Calculated properties

* C₉H₁₂O₅ in P1̄: r2SCAN+rVV10 cell volume per atom 8.1 Å3/atom